* Sc2SiSe (Cmcm): HSE calculated VBM–CBM gap 0.00 eV
* Ra3PbS4 (Pmmm): HSE calculated VBM–CBM gap 2.73 eV
* Pt7Ni4Ti (P-1, no. 2): r²SCAN calculated VBM–CBM gap 0.00 eV
* UH2Br (R-3m, no. 166): HSE calculated VBM–CBM gap 1.67 eV